Computed values

* Pt2Eu2SiP (P-6m2): r2SCAN+U valence energy difference E(3+) − E(2+) 0.35 eV per ion, volume reduction of the trivalent state relative to the divalent state 8.4 %
* ZnMgSbN3 (Cc): DFT-r2SCAN calculated Eg^dir 1.35 eV
* La2GaI2 (P-3m1): r2SCAN+rVV10 total magnetic moment per atom 0.00 μB/atom
* Mn3SrO4 (I-42m): DFT-r2SCAN total magnetic moment per atom 0.00 μB/atom
* WLi3O3F3 (Cm): r2SCAN+rVV10 formation energy with respect to competing phases 45 meV per atom
* ZrY2CaO6 (P21): DFT-r2SCAN density ρ 5.00 g/cm3, formation energy with respect to competing phases 42 meV per atom, cohesive energy Ec 7.00 eV/atom
* CrTl2Cl5 (P4/mmm): r2SCAN+U total magnetic moment per atom 0.00 μB/atom
* zircon-type yttrium chromate(V): r2SCAN+U formation energy -2.79 eV/atom